r2SCAN+rVV10 run on Ba2Mg2Sb3 in C2/m, No. 12 finished: gap slope with pressure = -14.9 meV/GPa, calculated gap slope with log volume = 0.56 eV, calculated least direct gap slope with log volume = 0.39 eV, hydrostatic bulk modulus = 37.9 GPa
r2SCAN+rVV10 run on C13H13N3O2 in P2_1, No. 4 finished: electrons per atom (filled shells, N 2p) = 3.0, band centre from the valence band top (filled shells, N 2p) = -5.30 eV
r2SCAN meta-GGA run on ScCrZn4 in F-43m, No. 216 finished: absorption of a small sphere in water (400 to 700 nm) = 13 μm²/μm³, absorption of a small sphere in water (700 to 1350 nm) = 3.2 μm²/μm³
r2SCAN meta-GGA run on Li4DyHo3S8 in R-3m finished: mean electron mass = 0.49 m_e